Computed values

We ran r2SCAN on Sn at the Hf position in monoclinic HfO2 (global-minimum configuration found for each charge state) (remark: not checked against measurements) and found that its relaxation volume (charge -2, Fermi level at the valence band top) is 16.2 Å³, its relaxation volume (charge -2, Fermi level at the conduction band bottom) is 14.5 Å³, its slope of the formation energy with tensile biaxial strain in the (001) plane (charge -2, Fermi level at the valence band top) is -273 meV/% and its slope of the formation energy with tensile strain under uniaxial stress along [100] (charge -2, Fermi level at the valence band top) is -169 meV/%.
When a Ti interstitial defect in HfZrO4 [Pc, no. 7] (ordered phase of the alloy, lowest-energy point on the hopping path) is calculated with HSE06 (remark: depends on the cell's size; a rival form or path lies close; not checked against measurements), the relaxation volume (charge +2, Fermi level at the valence band top) is 18.1 Å³ and the relaxation volume (charge +2, Fermi level at the conduction band bottom) is 21.6 Å³.
When Sn on Al's site at the intrinsic stacking fault on (111) in Al [Fm-3m] is calculated with r2SCAN (VASP), the relaxation volume (far from the fault) is 10.8 Å³.
We ran r2SCAN on a substitutional Mn atom in fcc Rh (remark: the same calculation in PBEsol missed its lab check) and found that its relaxation volume is 0.0 Å³, its slope of the formation energy with tensile biaxial strain in the (111) plane is -1 meV/% and its slope of the formation energy with tensile strain under uniaxial stress along [100] is 0 meV/%.
We ran HSE06 on a H interstitial defect in diamond-cubic Ge [Fd-3m, no. 227] (global-minimum configuration found for each charge state) and found that its relaxation volume (charge -1, Fermi level at the valence band top) is 4.4 Å³, its relaxation volume (charge -1, Fermi level at the conduction band bottom) is -3.8 Å³, its slope of the formation energy with tensile biaxial strain in the (001) plane (charge -1, Fermi level at the valence band top) is -26 meV/%, its slope of the formation energy with tensile strain under uniaxial stress along [110] (charge -1, Fermi level at the valence band top, minimum over orientations) is -13 meV/% and its slope of the formation energy with tensile strain under uniaxial stress along [110] (charge -1, Fermi level at the valence band top, maximum over orientations) is -12 meV/%.
When Mg at the Ga position in wurtzite GaN (global-minimum configuration found for each charge state) is calculated with r2SCAN (remark: not checked against measurements), the relaxation volume (charge 0) is 2.7 Å³.
When a Si-on-La antisite in LaSi2 [I41/amd, no. 141] is calculated with r2SCAN, the relaxation volume (96-site supercell) is -3.3 Å³ and the Bader charge of the antisite Si atom is -0.05 e.
When a substitutional Si atom in fcc Ni is calculated with PBEsol (remark: the same calculation in RPBE missed its lab check), the relaxation volume is -0.2 Å³, the slope of the formation energy with tensile biaxial strain in the (111) plane is 4 meV/% and the slope of the formation energy with tensile strain under uniaxial stress along [100] is 1 meV/%.
When F at the O position next to an In vacancy in bixbyite In2O3 (global-minimum configuration found for each charge state) is calculated with r2SCAN (remark: not checked against measurements), the relaxation volume (charge -2, Fermi level at the valence band top) is 5.8 Å³, the relaxation volume (charge -2, Fermi level at the conduction band bottom) is -5.0 Å³, the slope of the formation energy with tensile biaxial strain in the (001) plane (charge -2, Fermi level at the valence band top, minimum over orientations) is -74 meV/%, the slope of the formation energy with tensile biaxial strain in the (001) plane (charge -2, Fermi level at the valence band top, maximum over orientations) is -44 meV/%, the slope of the formation energy with tensile strain under uniaxial stress along [110] (charge -2, Fermi level at the valence band top, minimum over orientations) is -53 meV/% and the slope of the formation energy with tensile strain under uniaxial stress along [110] (charge -2, Fermi level at the valence band top, maximum over orientations) is 17 meV/%.
We ran PBEsol on Mg at the Ni position in B31 NiSi (remark: not checked against measurements) and found that its relaxation volume is 9.9 Å³, its slope of the formation energy with tensile biaxial strain in the (001) plane is -133 meV/% and its slope of the formation energy with tensile strain under uniaxial stress along [100] is -33 meV/%.
When interstitial Co in CoSi [P213] (in an open site, not as a dumbbell, lowest such form found) is calculated with r2SCAN, the relaxation volume (128-site supercell) is 18.2 Å³, the Bader charge of the interstitial Co atom is -1.71 e and the magnetic moment of the interstitial Co atom is 0.84 μB.
We ran DD-r2SCAN on C at the O position next to an O vacancy in α-Al2O3 [R-3c, no. 167] (global-minimum configuration found for each charge state) (remark: not checked against measurements) and found that its relaxation volume (charge +2, Fermi level at the valence band top) is 4.3 Å³, its relaxation volume (charge +2, Fermi level at the conduction band bottom) is 20.4 Å³, its slope of the formation energy with tensile biaxial strain in the (001) plane (charge +2, Fermi level at the valence band top) is -57 meV/%, its slope of the formation energy with tensile strain under uniaxial stress along [100] (charge +2, Fermi level at the valence band top, minimum over orientations) is -91 meV/% and its slope of the formation energy with tensile strain under uniaxial stress along [100] (charge +2, Fermi level at the valence band top, maximum over orientations) is 34 meV/%.